Q: What does r2SCAN + SOC give for electrons in antiperovskite Sr3SnO (Pm-3m) (remark: The undoped crystal's own electrons and holes change the coefficient by 10 μV/K or more up to 10¹⁹ per cm³ at 300 K, up to 10¹⁹ at 600 K and up to 10²⁰ at 900 K, and the second set's often at heavier doping and lower temperature too. Those values, of which some even have their sign reversed, hang on the gap, and on giving electrons and holes the same relaxation time. r2SCAN usually makes a gap too narrow. HSE06 gives these bands no gap)?
A: The highest power factor over relaxation time (300 K) is 3.9 ×10¹⁰ W/(m K² s), the highest power factor over relaxation time (600 K) is 10 ×10¹⁰ W/(m K² s) and the highest power factor over relaxation time (900 K) is 18 ×10¹⁰ W/(m K² s).

Q: What does r2SCAN+rVV10 give for indium gallium aluminum antimonide (InGaAlSb3) (Imm2, no. 44) (at 600 K)?
A: The lattice thermal conductivity within one 100 nm grain (a) is 3.7 W/(m K), the lattice thermal conductivity within one 100 nm grain (b) is 3.8 W/(m K) and the lattice thermal conductivity within one 100 nm grain (c) is 1.9 W/(m K).

Task: estimate the HSE06 + SOC result for ordered Cd0.5Zn0.5Te (R3m, no. 160).
Answer: undoped Seebeck coefficient (a, 900 K) -455 μV/K and undoped Seebeck coefficient (c, 900 K) -560 μV/K

Q: What does r2SCAN+rVV10 and r2SCAN give for barium magnesium arsenide (Ba2MgAs2) (Cmc21, no. 36)?
A: The elastic constant (C11) is 79.5 GPa, the elastic constant (C12) is 22.2 GPa, the elastic constant (C13) is 25.3 GPa, the elastic constant (C22) is 60.1 GPa, the elastic constant (C23) is 29.1 GPa and the elastic constant (C33) is 57.5 GPa.